crystal  case  method  remark  result
excess Cu atom in non-crystalline WN  relaxed from the largest voids, mean over sites  DFT-r2SCAN  this method missed its lab check; a learned potential made the glass; other atoms move most in some hops; single hops understate the barrier to diffusion  activation energy of the lowest-barrier elementary jump 0.90 eV; transition-state solution energy for the easiest hop, relative to bulk copper 1.80 eV
excess Au atom in non-crystalline Pd78Cu6Si16  relaxed from the largest voids, mean over sites  RPBE on r²SCAN geometries  the same calculation in r2SCAN missed its lab check; a learned potential made the glass; other atoms move most in some hops; some hops end in hardly any well; single hops understate the barrier to diffusion  activation energy of the lowest-barrier elementary jump 0.66 eV